Calculated properties

Compound; Symmetry; Method; Result
Al4N5Sc; Immm, orthorhombic; DFT-LDA; hole effective mass m_h* harmonically averaged over directions 0.507 m0
Cl4I2Rb2Sn; I4/mmm, tetragonal; r2SCAN meta-GGA; "hole effective mass m_h* harmonically averaged over directions 1.178 m0; optical transition energy (median) 8.221 eV"